Calculated properties

At the r2SCAN+D3(BJ) level, S substituting for Se in stannite Cu2HgSnSe4 (I-42m) (1 in 16) shows a theoretical ε(lowest unoccupied) − ε(highest occupied) of 0.000 eV.